According to RPBE, Cl at the Σ17 (530)[001] STGB in bcc W (one solute atom per 0.88 nm²) (remark: the same calculation in r2SCAN missed its lab check) has a minimum segregation energy over all sites, relative to a substitutional site in bulk W (negative if bound) of -2.41 eV.